Calculated properties

hybrid DFT (HSE06) gives a neutral Te vacancy defect in vacancy-ordered double perovskite cesium tellurium bromide (36-atom cell, chemical potentials of the pure elements) (remark: doubtful: it includes the strain energy of another functional's geometry) an E_f of 3.8 eV.

DFT (PBEsol) gives wurtzite-derived Mg2SbN3 (100) (space group Cmc21, #36) (t_film = 5.1 Å) an electron affinity of 3.4 eV.

r²SCAN+D3(BJ)-ATM predicts that Ga4Ca (100) (space group I4/mmm, #139) (t_film = 10.8 Å) (remark: doubtful: it includes the strain energy of another functional's geometry) has a surface energy γ of 0.9 J/m2.

HISS gives Heusler GaCu2Sc (110) (t_film = 4.3 Å) (remark: doubtful: it includes the strain energy of another functional's geometry) a surface energy γ of 1.4 J/m2.

DFT (LDA) predicts that Cu4Ni4Pt (space group I4/mmm, #139) has a density of states within about 0.2 eV of the Fermi energy of 1.127 states/eV per atom.

PET-OMAD-S (machine-learned potential) predicts that Au substituting for Zn in V2Ir3Zn (space group P4/mmm) (1 in 4) has a substitution energy of 1.0 eV.

SOGGA gives Pb2HgBr4 (space group C2/m, #12) a conduction-band effective mass of 0.24 m_e.

r²SCAN+D3(BJ) gives a Sb-on-Bi substitution in RhBiF6 (space group R-3, #148) (1 out of 4) a computed widest gap in the density of states around E_F of 1.886 eV and a computed energy separation between the highest filled and lowest empty states of 1.886 eV.

PBEsol+DMFT gives Pd substituting for Ti in cubic SrTiO3 (space group Pm-3m) (1 in 8) a largest long-lived d-shell local moment in the paramagnetic state of 0.027 μB and a highest instantaneous on-site magnetic moment of the d electrons of 1.102 μB.

hybrid DFT (HSE06) gives NiCo2Rb2S4 (110) (space group Fmmm, #69) (t_film = 7.3 Å) an ionization potential of 4.2 eV.

r²SCAN+rVV10 predicts that GaInNAs (010) (space group Cm, #8) (t_film = 9.2 Å) has an electron affinity of 4.6 eV.

BLYP predicts that WRu2Zn (space group Fm-3m) has a density of states within about 0.2 eV of the Fermi energy of 0.170 states/eV per atom and a mean magnitude of the group velocity on the Fermi surface of 4.784 10⁵ m/s.

HISS gives Fe3Mg2P (space group R-3m, #166) (remark: not the ground state) a density of states within about 0.4 eV of the Fermi energy of 0.370 states/eV per atom, a spin polarisation near the Fermi level of -29.11 % and a largest local magnetic moment (spin contribution) of 3.027 μB.

r²SCAN+D3(BJ) predicts that a neutral Se vacancy (next to 3 Bi and 3 Sr) in Sr3Bi2Se6 (space group R-3m) (33-atom cell, from the pure elements) has an E_f of 3.1 eV.

GW (G0W0 from r²SCAN) gives NaC4N3 (space group P-1) a computed widest gap in the density of states around E_F of 6.994 eV and a computed energy separation between the highest filled and lowest empty states of 6.994 eV.

DFT (PBEsol) gives Sn4Pt2Ir (space group R-3m, #166) a lowest zone-center optical phonon frequency (negative if imaginary) of 51.65 cm^-1.

hybrid DFT (HSE06) gives the (110) surface of Zr2Ti2CrN5 (space group I4mm) (4.4 Å film) (remark: not the ground state) a computed band gap of 0.0 eV.

TASK predicts that a Sn-on-Te substitution in rock salt lead telluride (space group Fm-3m, #225) (1 out of 16) (remark: doubtful: the moment doesn't fit the electron count, so bands are partly filled on this k-mesh) has a computed widest gap in the density of states around E_F of 0.820 eV and a computed energy separation between the highest filled and lowest empty states of 0.000 eV. Experimentally, undoped PbTe (cubic, Fm-3m) has a band gap of 0.31 eV (298 K).

DFT (r2SCAN) gives a neutral Cd vacancy in Pb2CdS3 (space group P-3m1) (24-atom cell) an average outward displacement of the defect's nearest neighbors of 0.223 Å and a maximum host-atom displacement of 0.223 Å.

DFT (PBEsol) predicts that the (110) surface of W2MoGe3Si3 (space group I4mm) (6.9 Å film) has a mean nearest-neighbor separation of 2.536 Å, a height difference between the highest and lowest nuclei in the film of 5.072 Å and a shortest nearest-neighbor distance of 2.476 Å.

DFT (r2SCAN) gives a Cu-on-Zn substitution (site 3 of 4) in Zn4Cd4S7Se (space group P3m1, #156) (1 out of 12) an a of 3.991 Å, a unit cell dimension c of 26.36 Å, an average bond length at the dopant site (4 nearest neighbors) of 2.350 Å and a lattice volume change on a per-atom basis of -0.350 %.

DFT (r2SCAN) predicts that a Hf-on-Cu substitution in rhombohedral perovskite CuLaO3 (1 out of 8) has an a of 5.543 Å, a unit cell dimension c of 13.33 Å, an average bond length at the dopant site (6 nearest neighbors) of 2.039 Å and a lattice volume change on a per-atom basis of 3.281 %.

EAM (force field) predicts that AuCu7 (space group P-6m2, #187) has a shear modulus (VRH average) of 43.18 GPa, a polycrystalline Young's modulus (Hill) of 119.6 GPa, a Γ-point frequency of the computational cell's topmost phonon branch of 243.6 cm^-1, a ΔE_mix vs. P63/mmc Cu and P63/mmc Au of -41.33 meV atom⁻¹, a Poisson's ratio (Voigt–Reuss–Hill average) of 0.385 and a longitudinal acoustic velocity (polycrystalline average) of 4.638 km/s.

HISS predicts that a 2D slab of YSI (space group Pmmn, #59) (2 ML) has an electron affinity of 3.5 eV.